First-principles data

Task: estimate the TASK result for MgMnPt2 [Pmmm, No. 47].
Answer: density of states within about 0.4 eV of the Fermi level 0.245 states/eV per atom and largest spin moment on one atom 4.289 μB